Computed values

Mn5Al2 in C2/m (at 6 GPa) was studied in r2SCAN, where its average DOS within approximately ±0.2 eV of the Fermi level equals 0.825 states/eV per atom.